Relaxed structures from a DFT study of a neutral C atom on As's site in clean GaAs(110), strained by −3.0% in its plane

They can include metastable forms and reference structures, such as a clean host or a free molecule. Learned potentials proposed many of the starting structures, and made any amorphous part.

A slab (As53CGa54H12, net moment 1 μB), relaxed in r2SCAN+rVV10 with the first 24 atoms held:
120
Lattice="11.6212 0 0 0 10.9565 0 0 0 30" pbc="T T F"
H 0 0.875 6
H 3.874 0.875 6
H 7.747 0.875 6
H 1.937 3.256 6.033
H 5.811 3.256 6.033
H 9.684 3.256 6.033
H 0 6.354 6
H 3.874 6.354 6
H 7.747 6.354 6
H 1.937 8.734 6.033
H 5.811 8.734 6.033
H 9.684 8.734 6.033
Ga 0 0 7.303
Ga 3.874 0 7.303
Ga 7.747 0 7.303
As 1.937 4.109 7.303
As 5.811 4.109 7.303
As 9.684 4.109 7.303
Ga 0 5.478 7.303
Ga 3.874 5.478 7.303
Ga 7.747 5.478 7.303
As 1.937 9.587 7.303
As 5.811 9.587 7.303
As 9.684 9.587 7.303
As -0.001 1.26 9.35
As 3.874 1.26 9.35
Ga 1.937 2.673 9.277
Ga 5.811 2.674 9.281
Ga 9.684 2.674 9.281
As 0 6.74 9.349
As 3.874 6.74 9.349
Ga 1.937 8.153 9.281
Ga 5.812 8.153 9.281
Ga 9.683 8.153 9.281
As 7.747 1.261 9.35
As 7.747 6.738 9.351
As 1.937 3.995 11.325
As 5.811 3.993 11.335
As 9.684 3.993 11.335
As 1.937 9.473 11.334
As 5.812 9.471 11.335
As 9.683 9.471 11.335
Ga -0.001 5.407 11.367
Ga 3.875 5.407 11.367
Ga 7.747 5.406 11.371
Ga 3.875 10.884 11.37
Ga 7.747 10.886 11.371
Ga 11.62 10.884 11.37
As 3.875 1.259 13.392
As 7.747 1.26 13.393
As 11.62 1.258 13.392
Ga 1.937 2.669 13.362
Ga 5.811 2.673 13.381
Ga 9.684 2.673 13.381
As 3.875 6.737 13.389
As 7.747 6.733 13.395
As 11.62 6.737 13.389
Ga 1.937 8.148 13.376
Ga 5.813 8.148 13.379
Ga 9.682 8.148 13.379
As 1.937 3.996 15.397
As 5.812 3.992 15.428
As 9.683 3.992 15.428
Ga 3.876 5.406 15.412
Ga 7.747 5.408 15.426
Ga 11.619 5.406 15.413
As 1.937 9.472 15.418
As 5.814 9.468 15.424
As 9.681 9.468 15.424
Ga 3.878 10.879 15.414
Ga 7.747 10.885 15.418
Ga 11.617 10.879 15.415
As 3.876 1.253 17.438
As 7.747 1.255 17.447
As 11.619 1.254 17.438
Ga 1.937 2.664 17.426
As 3.876 6.745 17.433
As 11.619 6.745 17.433
Ga 5.81 2.67 17.477
Ga 9.684 2.67 17.477
As 7.747 6.741 17.455
Ga 1.937 8.154 17.465
Ga 5.812 8.158 17.48
Ga 9.683 8.158 17.48
Ga 0.007 5.41 19.446
Ga 3.867 5.41 19.446
As 1.937 3.977 19.454
As 5.804 3.981 19.53
As 9.691 3.981 19.53
Ga 7.747 5.395 19.469
As 1.937 9.46 19.522
As 5.806 9.459 19.544
As 9.689 9.459 19.544
Ga 0.005 10.889 19.468
Ga 3.868 10.889 19.468
Ga 7.748 10.88 19.469
As 0.023 1.284 21.505
As 3.851 1.284 21.505
As 7.747 1.28 21.503
As 0.005 6.727 21.496
As 3.868 6.727 21.496
As 7.747 6.728 21.514
Ga 5.799 2.696 21.635
Ga 9.696 2.696 21.635
Ga 1.937 2.763 21.595
Ga 1.937 8.162 21.612
Ga 5.807 8.156 21.645
Ga 9.688 8.156 21.645
C 1.937 4.157 23.011
Ga 0.15 4.898 23.081
Ga 3.724 4.898 23.081
Ga 0.005 10.473 23.13
Ga 3.869 10.473 23.13
Ga 7.748 10.478 23.137
Ga 7.748 4.995 23.192
As 1.937 9.261 23.829
As 5.809 9.279 23.845
As 9.686 9.279 23.845
As 5.737 3.795 23.851
As 9.758 3.795 23.851

A slab (As53CGa54H12), relaxed in r2SCAN+rVV10 with the first 24 atoms held:
120
Lattice="11.6212 0 0 0 10.9565 0 0 0 30" pbc="T T F"
H 0 0.875 6
H 3.874 0.875 6
H 7.747 0.875 6
H 1.937 3.256 6.033
H 5.811 3.256 6.033
H 9.684 3.256 6.033
H 0 6.354 6
H 3.874 6.354 6
H 7.747 6.354 6
H 1.937 8.734 6.033
H 5.811 8.734 6.033
H 9.684 8.734 6.033
Ga 0 0 7.303
Ga 3.874 0 7.303
Ga 7.747 0 7.303
As 1.937 4.109 7.303
As 5.811 4.109 7.303
As 9.684 4.109 7.303
Ga 0 5.478 7.303
Ga 3.874 5.478 7.303
Ga 7.747 5.478 7.303
As 1.937 9.587 7.303
As 5.811 9.587 7.303
As 9.684 9.587 7.303
As 3.874 1.262 9.349
Ga 1.937 2.677 9.283
Ga 5.811 2.677 9.283
Ga 9.685 2.675 9.282
As 0 6.74 9.348
As 7.748 6.74 9.348
Ga 1.938 8.153 9.279
Ga 5.81 8.153 9.28
Ga 9.685 8.155 9.282
As 0.001 1.261 9.35
As 7.747 1.261 9.35
As 3.874 6.736 9.354
As 1.936 3.997 11.333
As 5.812 3.997 11.333
As 9.685 3.992 11.333
As 1.938 9.47 11.329
As 5.811 9.47 11.329
As 9.685 9.475 11.333
Ga 3.875 5.412 11.383
Ga 7.751 5.412 11.37
Ga 11.619 5.412 11.37
Ga 0.003 10.889 11.374
Ga 3.875 10.887 11.368
Ga 7.747 10.889 11.374
As 0.003 1.261 13.395
As 3.875 1.262 13.385
As 7.746 1.261 13.395
Ga 1.94 2.679 13.381
Ga 5.812 2.679 13.381
Ga 9.686 2.675 13.382
As 3.875 6.733 13.412
As 7.754 6.738 13.39
As 11.616 6.739 13.39
Ga 1.939 8.149 13.373
Ga 5.813 8.149 13.374
Ga 9.686 8.165 13.386
As 1.938 3.998 15.419
As 5.812 3.998 15.42
As 9.686 3.977 15.432
Ga 7.757 5.409 15.42
Ga 11.618 5.409 15.419
As 1.939 9.473 15.405
As 5.811 9.473 15.405
As 9.686 9.491 15.426
Ga 0.014 10.9 15.434
Ga 3.877 10.892 15.414
Ga 7.74 10.9 15.434
Ga 3.877 5.415 15.46
As 3.876 1.267 17.43
As 0.006 6.741 17.429
As 7.746 6.741 17.43
As 0.036 1.264 17.463
As 7.716 1.265 17.464
Ga 9.689 2.642 17.485
Ga 1.965 2.717 17.495
Ga 5.791 2.717 17.496
As 3.876 6.732 17.491
Ga 1.955 8.165 17.459
Ga 5.802 8.165 17.46
Ga 9.689 8.157 17.471
Ga 0.004 5.383 19.444
Ga 7.758 5.382 19.445
Ga 3.881 10.878 19.445
As 9.689 3.947 19.521
As 2.002 4.045 19.524
As 5.754 4.046 19.525
As 1.969 9.412 19.527
As 5.787 9.412 19.527
As 9.688 9.488 19.501
Ga 0.047 10.869 19.486
Ga 7.713 10.869 19.485
Ga 3.881 5.632 19.694
As 0.055 6.774 21.419
C 3.88 6.76 21.353
As 7.704 6.773 21.42
As 0.042 1.266 21.511
As 3.88 1.272 21.479
As 7.719 1.266 21.511
Ga 2.248 7.913 21.524
Ga 5.515 7.913 21.525
Ga 5.799 2.75 21.625
Ga 9.693 2.664 21.645
Ga 1.965 2.75 21.626
Ga 9.692 8.166 21.58
Ga 3.886 5.369 22.747
Ga 0.014 5.025 23.059
Ga 7.756 5.024 23.059
Ga 0.057 10.366 23.052
Ga 3.884 10.416 23.064
Ga 7.71 10.367 23.053
As 2.08 4.036 23.706
As 5.687 4.036 23.706
As 1.993 9.127 23.696
As 5.772 9.126 23.697
As 9.694 3.836 23.806
As 9.693 9.252 23.789

A slab (As53CGa54H12), relaxed in r2SCAN+rVV10 with the first 24 atoms held:
120
Lattice="11.6212 0 0 0 10.9565 0 0 0 30" pbc="T T F"
H 0 0.875 6
H 3.874 0.875 6
H 7.747 0.875 6
H 1.937 3.256 6.033
H 5.811 3.256 6.033
H 9.684 3.256 6.033
H 0 6.354 6
H 3.874 6.354 6
H 7.747 6.354 6
H 1.937 8.734 6.033
H 5.811 8.734 6.033
H 9.684 8.734 6.033
Ga 0 0 7.303
Ga 3.874 0 7.303
Ga 7.747 0 7.303
As 1.937 4.109 7.303
As 5.811 4.109 7.303
As 9.684 4.109 7.303
Ga 0 5.478 7.303
Ga 3.874 5.478 7.303
Ga 7.747 5.478 7.303
As 1.937 9.587 7.303
As 5.811 9.587 7.303
As 9.684 9.587 7.303
As 0 1.265 9.348
As 3.874 1.265 9.348
As 7.747 1.26 9.349
Ga 1.937 2.681 9.293
Ga 5.813 2.679 9.283
Ga 9.682 2.679 9.283
As 0.001 6.736 9.349
As 3.873 6.736 9.349
As 7.747 6.741 9.348
Ga 1.937 8.152 9.279
Ga 5.809 8.154 9.282
Ga 9.687 8.154 9.282
As 5.816 3.995 11.336
As 9.679 3.995 11.335
As 1.937 9.474 11.326
As 5.808 9.473 11.333
As 9.688 9.473 11.333
As 1.937 3.988 11.358
Ga 0.002 5.406 11.37
Ga 3.874 5.406 11.37
Ga 7.748 5.422 11.375
Ga 0.003 10.892 11.367
Ga 3.872 10.892 11.367
Ga 7.748 10.885 11.368
As 7.748 1.243 13.395
As 0.003 1.262 13.386
As 3.872 1.263 13.387
Ga 1.938 2.683 13.43
Ga 5.816 2.67 13.381
Ga 9.682 2.67 13.381
As 0.004 6.738 13.384
As 3.871 6.738 13.384
As 7.748 6.76 13.393
Ga 1.938 8.159 13.373
Ga 5.799 8.167 13.39
Ga 9.699 8.166 13.389
As 5.803 3.995 15.411
As 9.694 3.995 15.411
Ga 0.027 5.406 15.408
Ga 3.852 5.406 15.408
Ga 7.75 5.396 15.398
As 1.938 9.478 15.413
As 5.777 9.478 15.44
As 9.72 9.477 15.439
Ga 0.028 10.931 15.438
Ga 3.85 10.931 15.439
Ga 7.75 10.857 15.422
As 1.938 3.965 15.502
As 0.065 1.339 17.441
As 3.812 1.339 17.442
As 7.749 1.266 17.412
As 7.749 6.734 17.405
Ga 1.94 8.134 17.446
Ga 5.807 2.675 17.471
Ga 9.694 2.675 17.471
As 0.031 6.676 17.457
As 3.846 6.676 17.456
Ga 5.782 8.105 17.465
Ga 9.719 8.105 17.465
Ga 1.94 2.889 17.774
C 1.939 4.033 19.425
Ga 0.302 5.193 19.409
Ga 3.58 5.192 19.41
Ga 7.751 5.406 19.428
Ga 3.889 10.89 19.401
Ga 7.752 10.877 19.417
Ga 11.616 10.891 19.402
As 5.753 4.022 19.483
As 9.746 4.022 19.483
As 1.94 9.462 19.481
As 5.812 9.451 19.472
As 9.689 9.452 19.472
Ga 1.942 2.947 21.137
As 7.752 1.281 21.429
As 0.066 1.357 21.358
As 3.816 1.358 21.356
As 0.041 6.7 21.37
As 3.841 6.7 21.371
As 7.751 6.751 21.453
Ga 9.728 8.142 21.55
Ga 5.807 2.705 21.56
Ga 9.699 2.705 21.56
Ga 5.777 8.143 21.551
Ga 1.942 8.172 21.596
Ga 7.755 10.456 23.034
Ga 0.05 10.569 23.006
Ga 3.837 10.57 23.005
Ga 0.021 5.001 23.053
Ga 3.868 5.001 23.053
Ga 7.755 4.989 23.088
As 1.943 3.699 23.544
As 5.761 9.323 23.715
As 9.746 9.322 23.715
As 5.805 3.798 23.777
As 9.703 3.798 23.776
As 1.943 9.336 23.767

A slab (As53CGa54H12), relaxed in r2SCAN+rVV10 with the first 24 atoms held:
120
Lattice="11.6212 0 0 0 10.9565 0 0 0 30" pbc="T T F"
H 0 0.875 6
H 3.874 0.875 6
H 7.747 0.875 6
H 1.937 3.256 6.033
H 5.811 3.256 6.033
H 9.684 3.256 6.033
H 0 6.354 6
H 3.874 6.354 6
H 7.747 6.354 6
H 1.937 8.734 6.033
H 5.811 8.734 6.033
H 9.684 8.734 6.033
Ga 0 0 7.303
Ga 3.874 0 7.303
Ga 7.747 0 7.303
As 1.937 4.109 7.303
As 5.811 4.109 7.303
As 9.684 4.109 7.303
Ga 0 5.478 7.303
Ga 3.874 5.478 7.303
Ga 7.747 5.478 7.303
As 1.937 9.587 7.303
As 5.811 9.587 7.303
As 9.684 9.587 7.303
As 0.003 1.262 9.348
As 3.874 1.263 9.344
As 7.745 1.262 9.348
Ga 1.94 2.679 9.282
Ga 5.809 2.679 9.282
Ga 9.685 2.674 9.28
As 7.751 6.739 9.349
As 11.618 6.739 9.349
Ga 1.941 8.149 9.278
Ga 5.808 8.149 9.279
Ga 9.685 8.162 9.286
As 3.874 6.729 9.368
As 1.94 3.997 11.331
As 5.808 3.997 11.331
As 9.685 3.977 11.337
As 1.941 9.469 11.324
As 5.807 9.469 11.324
As 9.684 9.493 11.332
Ga 3.875 5.418 11.419
Ga 7.753 5.404 11.369
Ga 11.619 5.405 11.368
Ga 0.015 10.898 11.375
Ga 3.875 10.891 11.362
Ga 7.734 10.899 11.376
As 0.037 1.262 13.405
As 3.874 1.264 13.378
As 7.712 1.263 13.405
Ga 9.687 2.639 13.378
Ga 1.965 2.717 13.4
Ga 5.786 2.717 13.401
As 0.009 6.739 13.377
As 7.74 6.739 13.377
Ga 1.964 8.149 13.368
Ga 5.788 8.149 13.368
Ga 9.686 8.141 13.356
As 3.874 6.709 13.474
As 9.686 3.991 15.389
As 2.004 4.072 15.425
As 5.746 4.073 15.426
Ga 0.008 5.401 15.405
Ga 7.746 5.4 15.405
As 1.971 9.403 15.44
As 5.779 9.404 15.44
As 9.685 9.47 15.386
Ga 0.04 10.837 15.405
Ga 7.714 10.837 15.404
Ga 3.877 10.863 15.382
Ga 3.877 5.633 15.722
As 0.013 1.258 17.382
As 3.876 1.262 17.385
As 7.739 1.258 17.382
Ga 1.941 2.691 17.42
Ga 5.815 2.691 17.42
Ga 9.688 2.659 17.423
As 0.061 6.772 17.387
C 3.875 6.761 17.383
As 7.69 6.772 17.387
Ga 2.241 7.919 17.418
Ga 5.514 7.919 17.418
Ga 9.688 8.144 17.426
Ga 3.878 5.628 19.043
As 2.007 4.069 19.408
As 5.747 4.07 19.407
Ga 0.009 5.408 19.376
Ga 7.749 5.408 19.376
As 1.972 9.39 19.401
As 5.782 9.39 19.401
Ga 0.043 10.836 19.358
Ga 7.714 10.836 19.359
Ga 3.879 10.862 19.39
As 9.688 3.985 19.452
As 9.688 9.462 19.463
As 3.878 6.742 21.27
As 0.045 1.284 21.358
As 3.878 1.28 21.396
As 7.711 1.285 21.358
As 0.008 6.757 21.413
As 7.748 6.757 21.413
Ga 9.69 2.668 21.526
Ga 1.971 2.756 21.502
Ga 5.787 2.757 21.502
Ga 1.966 8.185 21.543
Ga 5.793 8.185 21.543
Ga 9.69 8.184 21.569
Ga 0.005 4.994 23.036
Ga 3.881 5.031 22.954
Ga 7.758 4.994 23.036
Ga 0.03 10.512 23.026
Ga 3.881 10.497 23.049
Ga 7.731 10.513 23.026
As 1.966 3.823 23.726
As 5.795 3.823 23.726
As 9.691 3.773 23.733
As 9.69 9.345 23.744
As 1.946 9.288 23.752
As 5.814 9.288 23.751

A slab (As53CGa54H12), relaxed in r2SCAN+rVV10 with the first 24 atoms held:
120
Lattice="11.6212 0 0 0 10.9565 0 0 0 30" pbc="T T F"
H 0 0.875 6
H 3.874 0.875 6
H 7.747 0.875 6
H 1.937 3.256 6.033
H 5.811 3.256 6.033
H 9.684 3.256 6.033
H 0 6.354 6
H 3.874 6.354 6
H 7.747 6.354 6
H 1.937 8.734 6.033
H 5.811 8.734 6.033
H 9.684 8.734 6.033
Ga 0 0 7.303
Ga 3.874 0 7.303
Ga 7.747 0 7.303
As 1.937 4.109 7.303
As 5.811 4.109 7.303
As 9.684 4.109 7.303
Ga 0 5.478 7.303
Ga 3.874 5.478 7.303
Ga 7.747 5.478 7.303
As 1.937 9.587 7.303
As 5.811 9.587 7.303
As 9.684 9.587 7.303
As 3.874 1.263 9.344
Ga 9.685 2.648 9.272
Ga 1.962 2.71 9.301
Ga 5.787 2.71 9.301
As 0.011 6.74 9.34
As 7.737 6.74 9.34
Ga 1.968 8.146 9.269
Ga 5.781 8.146 9.269
Ga 9.685 8.136 9.263
As 0.03 1.26 9.357
As 7.717 1.261 9.357
As 3.874 6.698 9.401
As 9.685 3.99 11.301
As 2.002 4.068 11.335
As 5.745 4.068 11.335
As 9.685 9.472 11.296
Ga 3.876 10.861 11.338
Ga 0.007 5.398 11.353
Ga 7.743 5.397 11.353
As 1.971 9.4 11.35
As 5.778 9.401 11.35
Ga 0.039 10.837 11.351
Ga 7.711 10.837 11.351
Ga 3.875 5.627 11.646
As 0.013 1.254 13.334
As 3.874 1.261 13.342
As 7.736 1.254 13.334
Ga 1.939 2.689 13.324
Ga 5.814 2.688 13.323
Ga 9.686 2.653 13.323
As 0.061 6.769 13.336
C 3.874 6.754 13.317
As 7.688 6.768 13.336
Ga 2.24 7.915 13.317
Ga 5.511 7.915 13.317
Ga 9.686 8.139 13.324
Ga 3.876 5.63 14.984
As 9.686 3.996 15.346
As 2.003 4.076 15.309
As 5.747 4.077 15.308
Ga 0.008 5.406 15.324
Ga 7.745 5.405 15.324
As 1.973 9.402 15.292
As 5.778 9.402 15.292
Ga 0.041 10.837 15.315
Ga 7.711 10.837 15.316
Ga 3.877 10.864 15.348
As 9.686 9.473 15.353
As 3.876 6.719 17.228
As 0.039 1.271 17.31
As 3.876 1.273 17.345
As 7.713 1.272 17.31
Ga 1.966 2.726 17.342
Ga 5.787 2.727 17.341
As 0.01 6.749 17.346
As 7.742 6.749 17.346
Ga 9.688 2.648 17.365
Ga 1.966 8.159 17.375
Ga 5.788 8.159 17.375
Ga 9.688 8.153 17.393
Ga 3.877 5.421 19.275
Ga 0.019 10.912 19.341
Ga 7.736 10.913 19.34
As 1.943 3.993 19.419
As 5.81 3.994 19.419
As 9.688 3.971 19.418
Ga 0 5.41 19.351
Ga 7.756 5.41 19.351
As 1.943 9.472 19.424
As 5.811 9.472 19.424
As 9.687 9.499 19.419
Ga 3.878 10.904 19.364
As 3.877 6.761 21.325
As 0.009 1.286 21.385
As 3.877 1.284 21.4
As 7.745 1.286 21.385
As 7.758 6.765 21.379
As 11.618 6.766 21.379
Ga 1.944 2.722 21.531
Ga 5.811 2.722 21.531
Ga 9.688 2.711 21.534
Ga 1.942 8.189 21.522
Ga 5.813 8.189 21.522
Ga 9.688 8.21 21.522
Ga 0 5.025 23.028
Ga 3.878 5.035 22.995
Ga 7.756 5.025 23.028
Ga 0.009 10.492 23.028
Ga 3.878 10.485 23.036
Ga 7.747 10.492 23.028
As 1.947 3.837 23.732
As 5.809 3.837 23.733
As 9.689 3.817 23.74
As 1.941 9.279 23.737
As 5.815 9.279 23.737
As 9.688 9.297 23.738
